First-principles data

At the HSE06+D3(BJ) level, In2Bi2Se5 in P-3m1 (ε_biax = -3% in the (0001) plane) shows an atomic volume of 25.0 Å³ per atom. According to SCAN+rVV10, Sc2MoAl2Ga in C2/m (+5.4% shear strain between [010] and [100]) has an electronic density of states near the Fermi level (within about 0.2 eV) of 0.703 states/eV per atom, an elastic strain energy of 13.10 meV atom⁻¹ and a σ_shear of 4.407 GPa. According to r2SCAN, tellurium in R-3 (pressurized to 1 GPa) has a minimum optical phonon frequency ω_min at the Γ point (imaginary modes negative) of 64.83 1/cm. According to PBEsol, Sr2LaFeRu2O9 in P-3m1 has a net magnetic moment μ of 0.60 μB/atom.